{"formula": "Cs2TlBiBr6", "sg": "Fm-3m", "case": "(001)-plane biaxial strain: -2.25%, cell clamped out of plane", "xc": "GGA-PBE", "nearest-neighbor distance averaged over all atoms [Å]": 3.141, "minimum first-shell coordination distance d_min of Bi [Å]": 2.844, "maximum distance from Bi to its first-shell neighbors [Å]": 2.878}
{"formula": "La2Y2Lu2O9", "sg": "P3m1", "case": "[0001] axis strained uniaxially by -1.2%", "xc": "GGA-PBE", "remark": "doubtful", "hole effective mass (harmonic mean over directions) [m_0]": 5.460}
{"formula": "MgGeNAs", "sg": "P3m1", "xc": "GGA-PBE", "cell volume per atom [Å^3/atom]": 18.6}
{"formula": "chalcopyrite copper gallium ditelluride", "sg": "I-42d", "case": "(001)-plane biaxial strain: +1.6%, cell clamped out of plane", "experiment": "unstrained CuGaTe2 (chalcopyrite, I-42d): band gap = 1.23 eV", "xc": "GGA-PBE", "remark": "doubtful: the gap is so narrow that the bands may be crossed or inverted", "calculated bandgap [eV]": 0.02}